oxygen vacancy near the interface of silicon (001) with Si4O5N2, 1.9 Å into the amorphous Si4O5N2 from interface 1, total charge +1, reaction: Si-H-Si → Si-Si + H on a nearby anion by HSE06 + transition-state theory with a kT/h prefactor (remark: one path at one site in one model; not checked against measurements) → log10 of the zero-point-corrected forward rate per second (at 125 °C) -10.3, log10 of the zero-point-corrected forward rate per second (at 400 °C) -0.6, log10 of the zero-point-corrected reverse rate per second (at 125 °C) -16.2, log10 of the zero-point-corrected reverse rate per second (at 400 °C) -4.1
Si dangling bond back-bonded to three O atoms near the Si(001)/SiO2 interface, model 3, 3.6 Å into the amorphous SiO2 from interface 2, total charge 0, reaction: Si• + HF → Si-F + H by r²SCAN+rVV10 + transition-state theory with a kT/h prefactor (remark: one path at one site in one model; the released atom ends up bonded, not free; not checked against measurements) → log10 of the zero-point-corrected forward rate per second (at 125 °C) 2.4, log10 of the zero-point-corrected forward rate per second (at 400 °C) 6.9